First-principles data

We ran LDA+U on KCoO<sub>2</sub> (potassium cobalt oxide) [Cmme] and found that its largest spin moment on one atom is 2.866 μB. When SrCaTa<sub>2</sub>O<sub>6</sub> (strontium calcium tantalum oxide) [P4/mmm] is calculated with PW91 (remark: doubtful: it includes the strain energy of another functional's geometry), the formation energy is -2.92 eV/atom. We ran PBEsol on ScInN<sub>2</sub> (scandium indium nitride) [R-3m] and found that its lowest optical phonon at the zone centre (negative if imaginary) is 133.3 cm⁻¹. When CoNiB<sub>2</sub> (cobalt nickel boride) [Pmn2<sub>1</sub>] is calculated with PBE, the lattice constant a is 2.984 Å, the lattice constant b is 5.432 Å, the lattice constant c is 3.915 Å, the density is 7.286 g/cm³, the mean distance to the nearest neighbour is 1.955 Å and the shortest distance from Co to its first shell of neighbours is 2.092 Å.